According to RPBE//r²SCAN+rVV10, the etch step (*Si)2SiF2 + Br(g) → (*Si)SiBrF2 + *Si• (Br• breaking the Si-Si back bond; once the site has reacted with 1 F2) on F-terminated Si(111) with one F per top-layer Si atom (1.15 nm² cell) (remark: not checked against measurements; an adsorbed atom starts beneath the surface; the path was followed in a higher electronic state; without the halogen atom's spin-orbit coupling) has a reaction energy relative to the separated reactants of -1.29 eV.
At the HSE06-D3(BJ)//r²SCAN+rVV10 level, the etch step (*O)3SiF + SF4(g) → (*O)2SiF2 + *OSF3 (SF4 breaking the Si-O back bond) on a-SiO2 surface with OH coverage of 4.1 nm⁻² (at the Si that starts bonded to F at 1.58, O at 1.60, O at 1.61 and O at 1.63 Å, whose 1.60 Å bond breaks, 1.45 nm² cell) (remark: not checked against measurements; one patch of a glass that a learned potential made; one site of one small amorphous model; the reference surface relaxed to a lower form; the surface is metastable, as it has a lower form) shows a ΔE_r for the best of the sites examined (separated reactants to product) of -1.61 eV.
At the optB88-vdW//rev-vdW-DF2 level, the reaction Ru(Me-amd)2(CO)2* → Ru(Me-amd)2(CO)* + CO* on Ru(0001) (Me-amd: N,N'-dimethylacetamidinate) (remark: this method puts whole depositions too far uphill) shows a reaction energy at infinite separation of the adsorbed species of -0.28 eV.
At the RPBE//rev-vdW-DF2 level, cyclo[CH(SiI2)CHCHCHCH]* decomposition to (Cp)* and SiI2* over Si-terminated HfSi(210) (indexed with b < c < a) (remark: not checked against measurements) shows a reaction energy at infinite separation of the adsorbed species of -0.52 eV.